Within HSE06, F(N)-v(Ga) in wurtzite GaN (P6_3mc, no. 186) (charge 0, spin 1/2, about C1 symmetry, nucleus: Ga with 4 N at 1.93 to 1.95 Å, 1.93 Å from the atom with the most spin) is found to have an e²qQ/h for ⁶⁹Ga of 8.47 MHz, an electric field gradient asymmetry parameter of 0.62, a spin-up minus spin-down electron count in the atom's Voronoi cell of -0.002 electrons, an integrated s spin density inside the atomic PAW sphere of -0.005 electrons, an atomic p spin population ρp (PAW sphere) of -0.010 electrons and an integrated d spin density inside the atomic PAW sphere of 0.010 electrons.